1. NbV3Pd8 (No. 12): vdW-DF (remark: doubtful: it includes the strain energy of another functional's geometry) ΔHf -0.23 eV atom⁻¹
2. MgZnGe (No. 216): PBEsol ΔHf -0.07 eV atom⁻¹
3. Li3As (No. 194): BEEF-vdW ΔHf -0.72 eV atom⁻¹; vs lab value: formation enthalpy = -340 kJ/mol
4. ZrVCu (Imma): HSE06 (remark: doubtful: it includes the strain energy of another functional's geometry) ΔHf 0.08 eV atom⁻¹